Mg2ZnAl3Sb3Te3 (Cm, no. 8)
functional: DFT-PBEsol
density: 4.295 g/cm³
mean distance to the nearest neighbour: 2.674 Å
lattice constant a: 7.615 Å
lattice constant b: 13.20 Å
lattice constant c: 7.686 Å
β of the conventional cell: 109.3 °

ordered Ga0.875Al0.125Sb (R3m, no. 160), neutral missing Sb atom (site 7 of 8), 48-atom cell
functional: DFT (r2SCAN)
mean outward shift of the defect site's first shell of neighbours: -0.451 Å
largest shift of a host atom: 0.799 Å

Ta4CoIr5Al6 (I-42m, no. 121)
functional: DFT-PBEsol
density: 13.42 g/cm³
mean distance to the nearest neighbour: 2.661 Å
lattice constant a: 5.514 Å
lattice constant c: 15.52 Å
mean distance from Co to its 12 nearest neighbours: 2.735 Å
mean distance from Ir to its 12 nearest neighbours: 2.759 Å

SrLa2AlO (P4/mmm, no. 123), neutral missing O atom, 30-atom cell, from the pure elements
functional: DFT (r2SCAN)
formation energy: 7.37 eV